First-principles data

Crystal & Space group & Theory & Remark & Mean distance between the Sn site and its first-shell neighbors [angstrom] \\
\hline
SrCaPd2Sn4Si2 & C2 & r²SCAN & - & 2.835 \\
Sn$_7$Fe$_7$F$_{34}$ & C2/m & HSE06 & not the ground state & 2.566 \\
Ag2AuSn4 & C2/m & PBEsol & - & 3.045 \\
Ba4Sr3MgSn4 & Pm & HSE06 & - & 3.528 \\
Sn2Te & C2/m & PBEsol & - & 3.585 \\
Au4Ag2Sn3 & C2/m & PBEsol & - & 3.020 \\
Sn$_2$In$_3$AgAu$_3$ & C222$_1$ & r²SCAN & doubtful: the result may have an error that comes from the set-up or the analysis & 3.023 \\